| formula | symmetry | case | observed | theory | bulk modulus B<sub>0</sub> [GPa] |
|---|---|---|---|---|---|
| HfZr | R-3m | - | - | DFT-PBE | 96 |
| Pb<sub>4</sub>Se<sub>3</sub>S | Pm-3m, No. 221 | - | - | DFT-PBE | 48 |
| alpha-cristobalite GeO2 | P41212 | - | GeO2 (rutile, P42/mnm): bulk modulus = 257.6 GPa (ultrasonics) | DFT-PBEsol | 20 |
| Zn4SnGeSi2N8 | P1 | - | - | PET-OMat-S (machine-learned potential) | 161 |
| Cd<sub>2</sub>HgS<sub>2</sub>Se | P3m1, No. 156 | - | - | DFT-PBEsol | 58 |
| RbCdBr3 | Pm-3m | - | - | DFT-PBEsol | 30 |
| CdZn3Te4 | P-43m | - | - | SevenNet-l3i5 (machine-learned potential) | 42 |
| FeSi-type RuSi | - | - | - | DFT-PBEsol | 229 |
| wurtzite SiGe | - | - | - | optB88-vdW | 71 |
| CdZn<sub>4</sub>S<sub>5</sub> (cadmium zinc sulfide) | I-4m2, No. 119 | - | - | DFT (LDA) | 82 |
| zinc-blende ZnS | F-43m, No. 216 | - | bulk modulus = 75 GPa (zincblende) | DFT-PBE | 70 |
| BiSbSeTe2 | P21/m | - | - | SevenNet-0+D3(BJ) (machine-learned potential) | 39 |
| HfTiVN<sub>3</sub> (hafnium titanium vanadium nitride) | P-3m1, No. 164 | P-3m1 configuration, 33% heteroatomic pairs | - | PET-MAD-S 1.6 (machine-learned potential) | 256 |
| Zr4Al2CN | P312 | - | - | PET-OMat-S (machine-learned potential) | 124 |
| LuAl<sub>3</sub>C<sub>3</sub> (lutetium aluminum carbide) | P6<sub>3</sub>/mmc, No. 194 | lattice fixed to that of ScAl<sub>3</sub>C<sub>3</sub> | - | DFT-PBEsol | 202 |
| Lu2ZnS4 | Fd-3m | on the lattice of Lu2CdS4 | - | DFT-PBEsol | 54 |
| Y<sub>2</sub>AgO<sub>4</sub> (yttrium silver oxide) | I4/mmm, No. 139 | - | - | MACE-MPA-0 (machine-learned potential) | 146 |
| YAlGa2N4 | Pm | - | - | PET-OMat-S+D3(BJ) (machine-learned potential) | 152 |
| Cd<sub>2</sub>HgS<sub>2</sub>Te | P3m1, No. 156 | - | - | DFT-PBE | 45 |
| CdHg<sub>5</sub>Te<sub>6</sub> (cadmium mercury telluride) | C2, No. 5 | - | - | DFT (LDA) | 35 |
| YI | P-3m1 | - | - | vdW-DF-cx | 28 |
| fluorite-type SnO<sub>2</sub> | - | lattice fixed to that of ZrO<sub>2</sub> | unstrained SnO2 (P42/mnm): bulk modulus = 203 GPa (polycrystal, 293 K, adiabatic) | DFT (r2SCAN) | 216 |
| Ca3BPO3 | P63/mmc | - | - | DFT-PBEsol | 70 |
| RuNi<sub>3</sub>Si<sub>8</sub> (ruthenium nickel silicide) | Cmmm, No. 65 | - | - | PET-OMat-S (machine-learned potential) | 158 |
| Zn<sub>2</sub>SbBr | R3m, No. 160 | - | - | DFT (LDA) | 41 |
| HfSF<sub>2</sub> | P4/mmm, No. 123 | - | - | PET-OMAD-S (machine-learned potential) | 100 |
| YTaO4 | Cmmm | - | - | SevenNet-0 (machine-learned potential) | 164 |
| hcp Al | - | - | Al (Fm-3m): bulk modulus = 75.2 GPa | DFT-PBEsol | 79 |
| RuCoNiSi<sub>6</sub> (ruthenium cobalt nickel silicide) | Imm2, No. 44 | - | - | PET-OMat-S (machine-learned potential) | 163 |
| CsPbCl<sub>2</sub>Br perovskite | P4/mmm, No. 123 | - | - | DFT-PBE | 21 |
| RbNb<sub>4</sub>O<sub>5</sub>F | P4/mmm, No. 123 | - | - | SevenNet-l3i5 (machine-learned potential) | 141 |
| Rb<sub>2</sub>S (rubidium sulfide) | Fm-3m, No. 225 | lattice fixed to that of K<sub>2</sub>S | - | DFT (LDA) | 40 |